Calculated properties

Compound, Space group, Theory, G_VRH [GPa], Isotropic Young's modulus in the Voigt–Reuss–Hill (VRH) scheme [GPa], C11 [GPa], C12 [GPa], C13 [GPa], C33 [GPa]
ScZn2Ga2, I4/mmm, MACE-MPA-0 (machine-learned potential), 36.09, 93.52, 107.7, 56.28, 55.56, 141.7
MnPd4Ni4, I4/mmm, MACE-MPA-0 (machine-learned potential), 68.28, 180.1, 270.9, 88.26, 138.6, 216.3